Computed values

MoN2F5 in Immm, No. 71 by r2SCAN+U+rVV10 => max. atomic-sphere spin moment ms 0.50 Bohr magnetons